Simulation summary

compound & symmetry & case & functional & remark & result \\
\hline
Ba4ZrTaRu2O12 & #166 & (0001) in-plane biaxial strain of -0.5% & r²SCAN & - & cell volume per atom 14 Å^3/atom \\
Ba2SrRuS6 & R-3 & - & TM & - & net magnetization 0.4 μ_B/atom \\
HfZr2SSe5 & #156 & - & r2SCAN+D3(BJ) & - & harmonic average of the effective mass of holes over crystal directions 0.290 m_0 \\
YPt7 & Fm-3m & on the lattice of ScPt7 & MVS & doubtful & DOS within ~0.2 eV of EF 0.856 states/eV per atom \\
Zr2V3Mo2 & #166 & - & r²SCAN & - & cell volume per atom 16 Å^3/atom \\
MgAs2 & Cmce & - & r²SCAN & - & Debye temperature from elastic constants 330.9 K \\
Ba2SrCaTe4 & #10 & - & SCAN & - & enthalpy of formation -2.0 eV/atom \\
Y2Sc2O & P4/mmm & at 2 GPa & r²SCAN & - & cell volume per atom 21 Å^3/atom \\
NaHCl2 & #58 & +1.5% [010] uniaxial strain & GW (G0W0 from PBEsol) & - & computed direct band gap 8.264 eV \\
C2H6N10S2 & #2 & P = 6 GPa & r2SCAN+D3(BJ) & - & cell volume per atom 9 Å^3/atom \\
Mg6CdAl & #123 & - & OFR2 & - & DOS within ~0.2 eV of EF 0.382 states/eV per atom \\
CrFe5Pd & #160 & - & r²SCAN & doubtful; without LO-TO splitting & highest Γ-point phonon frequency 287 1/cm \\